Calculated properties

[r²SCAN+U] Bi2NiMnO6 (space group P21/c, no. 14): ΔHf = -1.50 eV/atom
[r²SCAN+U] NiSeO4 (space group Cmcm, no. 63): net magnetization = 0.00 Bohr magnetons per atom
[r²SCAN + SOC] Mg(HSeO3)2 (space group P21/c, no. 14), electrons as charge carriers: Seebeck coefficient S at T = 900 K and doping concentration 1e+18 cm⁻³ = -739 μV K⁻¹, Seebeck coefficient S at T = 900 K and doping concentration 1e+19 cm⁻³ = -541 μV K⁻¹, Seebeck coefficient S at T = 900 K and doping concentration 1e+20 cm⁻³ = -345 μV K⁻¹, Seebeck coefficient S at T = 900 K and doping concentration 1e+21 cm⁻³ = -163 μV K⁻¹
[r2SCAN] TaSn2 (space group Fddd, no. 70) (remark: In frozen waves, with the same functional and other k-points, the mode nearest to the one at 37 cm⁻¹ lies at 51, so that frequency is doubtful): percent a-axis strain at 1% volumetric strain = 0.37, axial strain εb (%) at a volume strain of 1% = 0.29, axial strain εc (%) at a volume strain of 1% = 0.34